First-principles data

ordered Hf0.5Zr0.5O2 (No. 7), Cr at the Hf position (Cr_Hf), polar orthorhombic phase, Hf and Zr in alternate (001) planes, charge +1, spin 1/2, about C1 symmetry, nucleus: Cr with 6 O at 1.61 to 2.13 Å, part of the defect and with the most spin; r2SCAN on HSE06 geometries (remark: not checked against measurements; may be spin-contaminated); ⁵³Cr quadrupolar coupling constant CQ -16.1 MHz
cubic ordered ZnSe0.25S0.75 (No. 215), Al interstitial (Al_i), an ordered alloy, with the pure elements as reservoirs; r2SCAN with HSE06 band edges (remark: a lower state may be missing; an unsure finite-size correction; not checked against measurements); E_form (EF at midgap) 2.45 eV; q minimizing the formation energy E_f(q) at EF = Eg/2 above the VBM 3 e